{"compound": "CuIn₄", "space_group": "#12", "system": "neutral missing Cu atom, 30 atoms per supercell", "method": "r2SCAN", "average displacement of first-nearest-neighbor atoms away from the defect site [Å]": -0.089, "maximum host-atom displacement [Å]": 0.117}
{"compound": "CaMg₆Y", "space_group": "#123", "system": "neutral Y antisite on the Mg site (site 2 of 2), 32 atoms per supercell", "method": "r2SCAN", "average displacement of first-nearest-neighbor atoms away from the defect site [Å]": 0.045, "maximum host-atom displacement [Å]": 0.083}
{"compound": "TiNbW2Al12", "space_group": "Pmmm", "system": "neutral W vacancy, 32-atom cell", "method": "r2SCAN", "average displacement of first-nearest-neighbor atoms away from the defect site [Å]": -0.025, "maximum host-atom displacement [Å]": 0.102}
{"compound": "Sr₂AlNbO₆", "space_group": "#87", "system": "neutral missing O atom (site 2 of 2), 40 atoms per supercell", "method": "PBEsol", "average displacement of first-nearest-neighbor atoms away from the defect site [Å]": -0.016, "maximum host-atom displacement [Å]": 0.102}
{"compound": "LaAu₆", "space_group": "#15", "system": "neutral missing La atom, 28 atoms per supercell", "method": "r2SCAN", "average displacement of first-nearest-neighbor atoms away from the defect site [Å]": -0.100, "maximum host-atom displacement [Å]": 0.266}
{"compound": "ordered InP₀.₇₅Sb₀.₂₅", "space_group": "#160", "system": "neutral P antisite on the Sb site, 32 atoms per supercell", "method": "r2SCAN", "average displacement of first-nearest-neighbor atoms away from the defect site [Å]": -0.174, "maximum host-atom displacement [Å]": 0.206}
{"compound": "Sr₄HfO₆", "space_group": "#167", "system": "neutral missing Hf atom, 44 atoms per supercell", "method": "r2SCAN", "average displacement of first-nearest-neighbor atoms away from the defect site [Å]": 0.190, "maximum host-atom displacement [Å]": 0.232}
{"compound": "In₆AlP₆Sb", "space_group": "#160", "system": "neutral missing P atom (site 3 of 6), 42 atoms per supercell", "method": "r2SCAN", "average displacement of first-nearest-neighbor atoms away from the defect site [Å]": -0.411, "maximum host-atom displacement [Å]": 2.137}
{"compound": "In₂Al₅P₅As₂", "space_group": "#160", "system": "neutral missing As atom (site 2 of 2), 42 atoms per supercell", "method": "r2SCAN", "average displacement of first-nearest-neighbor atoms away from the defect site [Å]": -0.243, "maximum host-atom displacement [Å]": 0.321}
{"compound": "VRu₂Zn", "space_group": "#225", "system": "neutral missing vanadium atom, 32 atoms per supercell", "method": "r2SCAN", "average displacement of first-nearest-neighbor atoms away from the defect site [Å]": -0.033, "maximum host-atom displacement [Å]": 0.033}
{"compound": "La₂PbI₂", "space_group": "#166", "system": "neutral missing Pb atom, 35 atoms per supercell", "method": "r2SCAN+D3(BJ)", "average displacement of first-nearest-neighbor atoms away from the defect site [Å]": 0.005, "maximum host-atom displacement [Å]": 0.059}
{"compound": "RbInP", "space_group": "#12", "system": "neutral missing P atom, 36 atoms per supercell", "method": "r2SCAN", "average displacement of first-nearest-neighbor atoms away from the defect site [Å]": -0.175, "maximum host-atom displacement [Å]": 0.256}